formula & symmetry & case & method & remark & result & experimental value \\
\hline
Ti-Ga-Al compound Ti$_{2}$GaAl & Cmmm & - & PET-OMat-S (machine-learned potential) & without LO-TO splitting & top zone-centre optical mode 321 cm-1 & - \\
Ru-Cu-Ag compound RuCuAg & I4mm & +1.5% (110) biaxial strain & GGA-PBEsol & - & electronic density of states near the Fermi level (within about 0.2 eV) 0.883 states/eV per atom; average v$_{F}$ 3.954 10⁵ m/s; strain energy per atom 2.929 meV atom⁻¹; average in-plane stress (tensile positive) 2.363 GPa & - \\
InLiH$_{2}$F$_{2}$ & R3m & P = 4 GPa & GGA-PBEsol & - & directional harmonic mean hole mass ⟨1/m$_{h}$*⟩⁻¹ 0.744 m_e & - \\
Zn$_{2}$As$_{2}$O$_{7}$ (zinc pyroarsenate) & C2/m & (010)-plane biaxial strain: +2%, cell clamped out of plane & r²SCAN & - & conduction-band effective mass 0.30 m_e & - \\
ZnGeO$_{3}$ (zinc metagermanate) & R3m & - & PBE+D3(BJ) & - & formation energy from the elements -1.31 eV atom⁻¹ & - \\
CoCO3 & R-3c & spins ferromagnetic & DFT-LDA & - & formation energy from the elements -1.33 eV atom⁻¹ & CoCO3 (R-3c): formation enthalpy = -723 kJ/mol, or -1.5 eV/atom \\
KLiBi2O6 & R32 & - & SevenNet-l3i5 (machine-learned potential) & - & formation energy from the elements -1.08 eV atom⁻¹ & - \\
normal spinel magnesium orthotitanate & Fd$\bar{3}$m & P = 7.5 GPa & GGA-PBEsol & - & cell volume per atom 10.1 Å^3/atom & - \\
Fe5Ni & Cmmm & - & GGA-PBE & - & formation energy from the elements 0.01 eV atom⁻¹ & - \\
Pd$_{2}$Pt$_{2}$GeSi$_{3}$ & Pm & - & GGA-PBE & - & mean Pt-site bond distance (CN = 10) 2.702 Å & - \\
GaSb$_{3}$N$_{4}$ & P$\bar{4}$3m & - & r²SCAN & without LO-TO splitting & top zone-centre optical mode 458 cm-1 & - \\
CdSnSe$_{2}$ (cadmium tin selenide) & P$\bar{6}$m2 & P = 1.5 GPa & r²SCAN+rVV10 & - & computed bandgap energy 0.00 eV & - \\
Fe-Co-Ni compound Fe$_{3}$Co$_{2}$Ni & Cmmm & (001)-plane biaxial strain: +2%, cell clamped out of plane & EAM (force field) & doubtful: it relaxed to a cell whose proportions differ from the given one's by over 8% & strain energy per atom 9.587 meV atom⁻¹; average in-plane stress (tensile positive) 6.521 GPa & - \\
Mg$_{2}$SnGeO$_{6}$ & Cm & +1.6% (100) biaxial strain & MACE-MPA-0 (machine-learned potential) & - & cell volume per atom 12.4 Å^3/atom & - \\
ZnCuIn$_{4}$O$_{8}$ (zinc copper indium oxide) & F$\bar{4}$3m & - & GGA-PBE & - & electronic density of states near the Fermi level (within about 0.4 eV) 0.256 states/eV per atom; spin polarization near the Fermi level -77.58 %; maximum site-projected spin moment 0.593 μB & - \\
SnGeSSe3 & Pm & +1.6% biaxial strain in the (001) plane & PBE+D3(BJ) & - & strain energy per atom 4.144 meV atom⁻¹; average in-plane stress (tensile positive) 1.770 GPa & - \\
InAlN$_{2}$ (indium aluminum nitride) & P3m1 & - & GGA-PBEsol & - & computed bandgap energy 0.94 eV & Al0.5In0.5N (alloy, wurtzite, P63mc): optical gap = 2.56 eV (film, sputtered on sapphire, degenerate n-type 10^20-10^21 cm-3, Burstein-Moss shifted) \\
YScIn$_{2}$N$_{4}$ (yttrium scandium indium nitride) & Pmmm & +3% [001] uniaxial strain, lateral dimensions fixed & PET-MAD-S 1.6 (machine-learned potential) & - & strain energy per atom 12.48 meV atom⁻¹; uniaxial stress (+ tensile, − compressive) 10.00 GPa & - \\
cubic perovskite magnesium titanate & - & - & GGA-PBEsol & - & formation energy from the elements -2.58 eV atom⁻¹ & MgTiO3 (geikielite, rhombohedral, R-3): formation enthalpy = -1573 kJ/mol (298 K) \\
cubic perovskite cesium cadmium fluoride & - & [110] axis strained uniaxially by -2% & GGA-PBEsol & without LO-TO splitting & top zone-centre optical mode 397 cm-1 & - \\
Ba-Pt-In compound BaPtIn & P$\bar{6}$m2 & - & PET-MAD-S 1.6 (machine-learned potential) & - & incompressibility 52 GPa & - \\
Lu2CoIn3 & P63/mmc & spins alternating (0001) planes & GGA-PBEsol & - & electronic density of states near the Fermi level (within about 0.4 eV) 0.686 states/eV per atom; maximum site-projected spin moment 0.000 μB; total energy with respect to the ferromagnetically initialised solution 0.66 meV per Co atom & - \\
rutile-type chromium dioxide & - & [001] axis strained uniaxially by +1.5% & PBEsol+U & - & electronic density of states near the Fermi level (within about 0.2 eV) 0.127 states/eV per atom; spin polarization near the Fermi level 100 %; maximum site-projected spin moment 2.346 μB & - \\
Zr-Co-Au compound Zr$_{4}$CoAu & I422 & sheared by +3.6% between the [100] and [001] axes & GGA-PBE & - & electronic density of states near the Fermi level (within about 0.2 eV) 1.276 states/eV per atom; strain energy per atom 1.875 meV atom⁻¹; τ 0.852 GPa & - \\